Calculated properties

Task: estimate the HISS+SOC result for ordered Mg0.5Zn0.5GeO3 in C2/c, No. 15 (remark: doubtful: it includes the strain energy of another functional's geometry).
Answer: energy relative to the composition-weighted average of MgGeO3 and ZnGeO3 in their C2/c forms -3.679 meV atom⁻¹